Formula	System	Theory	Elevation of H relative to its starting height at an elapsed time of 2.25 fs [Å]	Elevation of H relative to its starting height at an elapsed time of 5.37 fs [Å]	Elevation of H relative to its starting height at an elapsed time of 10.31 fs [Å]	Elevation of H relative to its starting height at an elapsed time of 16.32 fs [Å]
HF-modified Ge(100) (4.7 HF nm⁻² added to the bare p(2×2) buckled-dimer surface)	recoil ejection of H from the surface, 3.387 eV primary knock-on atom H, 0.16 Å deeper than the outermost atom, 1 H–Ge bond to the slab, directed along the normal toward vacuum, 1.28 nm² cell, 0 K, one simulation	r²SCAN molecular dynamics	0.53	1.05	1.57	2.00